Simulation summary

OsF6 in Pnma
functional: r2SCAN+rVV10
mean Os on-site force constant: 1072 N/m
mean F on-site force constant: 175 N/m

As2CuYZn in P3m1, #156, electron transport
functional: HSE06+SOC
largest ratio of power factor to scattering time at 300 K with a thermopower of at least 100 μV/K in magnitude: 12 ×10¹⁰ W/(m K² s)